Ga4SbBi3 [P-43m, No. 215] | HSE | DOS within ~0.2 eV of EF 0.015 states/eV per atom
SrCaAs4 [C2/m] | GGA-PBEsol | DOS within ~0.2 eV of EF 0.378 states/eV per atom
AgCuPdSn [Pmmm, No. 47] | rVV10 | DOS within ~0.2 eV of EF 0.399 states/eV per atom | Fermi velocity averaged over the Fermi surface 8.363 10⁵ m/s
Sr2Pd2Ag [C2/c, No. 15] | HSE12 | DOS within ~0.2 eV of EF 0.256 states/eV per atom